Computed values

r2SCAN run on a-InGaZnO4, O atom (bonded to 1 In, 1 Ga and 1 Zn; 2.73 Å from the defect) at an O vacancy holding two H (charge +2; as one H on metal and a hydroxyl; the missing O was bonded to 1 In, 1 Ga and 1 Zn; nearest metals Zn at 1.9 Å, Ga at 2.0 Å, In at 2.5 Å, Ga at 2.7 Å and Ga at 3.1 Å) (remark: not checked against measurements; a learned potential made the glass; without the cell's charged background, about 0.2 eV higher per unit of positive charge; with the core hole its sign may differ) finished: ΔEB(O 1s, initial state) with respect to the pristine-film O average = 0.52 eV, O 1s binding energy shift in the initial-state approximation, relative to the same atom without the defect = 0.23 eV